Task: estimate the r2SCAN+rVV10 result for the etch step (*Ge)GeH3 → *GeH + GeH2(g) (GeH2 leaving; once the site has reacted with 2 H2) on Si0.5Ge0.5(100)-(2×1), with one H on each dimer atom (1.22 nm² cell) (remark: one random arrangement of the alloy; the saddle covers only part of the step).
Answer: Ge-H distance at the transition state (a bond that the reaction forms) 1.88 Å, Ge-H distance at the transition state (a bond that the reaction breaks) 1.73 Å, Ge-Ge distance at the transition state (a bond that the reaction breaks) 2.54 Å and lower bound on the transition state's imaginary frequency 303 cm-1